Simulation summary

When Ca<sub>2</sub>Zn<sub>3</sub> (Immm) is calculated with mBEEF (remark: doubtful: it includes the strain energy of another functional's geometry), the E<sub>f</sub> is -0.28 eV per atom.
We ran DFT (r2SCAN) on YSc<sub>2</sub>InN<sub>4</sub> (Cmmm) (remark: doubtful: two programs disagree under PBEsol) and found that its reciprocal of the direction-averaged inverse hole effective mass is 0.473 m_0.
We ran HSE12s+SOC on Cs<sub>2</sub>Al<sub>2</sub>P<sub>2</sub>S (C2/m) and found that its theoretical energy gap is 2.56 eV.
When Li<sub>2</sub>NaTaS<sub>4</sub> (P-42m) is calculated with r2SCAN+D3(BJ) (remark: without LO-TO splitting), the highest optical phonon frequency at Γ is 465 cm⁻¹.
We ran SevenNet-0 (machine-learned potential) on Mn<sub>3</sub>Si (Pm-3m) and found that its bulk modulus is 128 GPa.
We ran DFT (r2SCAN) on NbRuO<sub>4</sub> (Cmmm) (remark: doubtful: the cells may be in different spin or electronic states, so their differences needn't come from the stated change) and found that its E<sub>f</sub> is -2.02 eV per atom.
We ran r2SCAN+D3(BJ) on KMg2BO3Br2 (R32) and found that its m<sub>e</sub>* is 0.45 m_0.
We ran DFT-LDA on alpha-PbO (P4/nmm) (+1.6% strain applied along the [100] axis) (remark: without LO-TO splitting) and found that its highest optical phonon frequency at Γ is 444 cm⁻¹.
When CaYSn<sub>2</sub> (P4/mmm) is calculated with hybrid DFT (HSE06), the elastic stiffness c44 is 24.20 GPa, the polycrystalline Poisson's ratio ν (Hill average) is 0.294, the v<sub>L</sub> (polycrystal) is 3.916 km s⁻¹, the v<sub>t</sub> (polycrystal) is 2.113 km s⁻¹ and the Debye characteristic temperature from elastic data is 233.1 K.
When Ti<sub>2</sub>ZnN MAX phase ((0001)-plane biaxial strain: +1%) is calculated with hybrid DFT (HSE06), the theoretical energy gap is 0.00 eV.
We ran hybrid DFT (HSE06) on PdAuNiSn (P3m1) and found that its lowest optical phonon frequency at Γ (imaginary shown as negative) is 87.98 cm⁻¹.
When SrSn<sub>2</sub>SbAs (C2/m) is calculated with vdW-DF-cx, the alloy formation enthalpy from the R-3m parent compounds SrSn<sub>2</sub>Sb<sub>2</sub> and SrSn<sub>2</sub>As<sub>2</sub> is 16.08 meV atom⁻¹.
We ran DFT (r2SCAN) on RuPtGaGe (F-43m) and found that its E<sub>f</sub> is -0.18 eV per atom.
We ran hybrid DFT (HSE06) on RbNaS (P4/nmm) and found that its E<sub>f</sub> is -1.14 eV per atom.
When ZnScSe<sub>2</sub> (R-3m) (fixed MgScSe<sub>2</sub> cell) is calculated with DFT (r2SCAN) (remark: without LO-TO splitting), the highest optical phonon frequency at Γ is 274 cm⁻¹.
We ran DFT-LDA on Bi<sub>2</sub>STeCl<sub>2</sub> (P3m1) (+2% strain applied along the [0001] axis) and found that its E<sub>strain</sub> is 0.575 meV atom⁻¹ and its axial stress under uniaxial loading (tensile positive) is 0.377 GPa.
We ran DFT (PBEsol) on HgGa<sub>4</sub>As<sub>4</sub>Se (R3m) and found that its average volume per atom is 23.7 Å³ per atom.
We ran LDA+SOC on YZn<sub>2</sub>Al<sub>2</sub> (I4/mmm) and found that its density of electronic states g(E) within roughly 0.2 eV on either side of the Fermi level is 0.267 states/eV per atom.
We ran DFT (PBEsol) on GaSbO<sub>4</sub> (P2/c) and found that its theoretical minimum vertical band gap is 1.383 eV.
We ran mBEEF on Mg<sub>2</sub>Ta<sub>2</sub>Ti (I4/mmm) and found that its average volume per atom is 18.4 Å³ per atom.
When Sr2NiCuP2 (P-6m2) is calculated with hybrid DFT (HSE06), the bulk modulus is 75 GPa.
We ran DD-PBE0 on B<sub>2</sub>Cl<sub>3</sub>I<sub>3</sub> (P-6) and found that its theoretical minimum vertical band gap is 5.759 eV.
When Mn<sub>2</sub>VO<sub>4</sub> (C2/m) (fixed Zn<sub>2</sub>VO<sub>4</sub> cell) is calculated with DFT (r2SCAN) (remark: doubtful: this method may have relaxed the cell to another structure than the given one; without LO-TO splitting), the highest optical phonon frequency at Γ is 631 cm⁻¹.
When Mg2Pd3Sb (P-3m1) (-2.4% biaxial strain in the (0001) plane) is calculated with OFR2, the density of electronic states g(E) within roughly 0.2 eV on either side of the Fermi level is 0.343 states/eV per atom, the E<sub>strain</sub> is 13.64 meV atom⁻¹ and the average in-plane stress (tensile positive) is -5.595 GPa.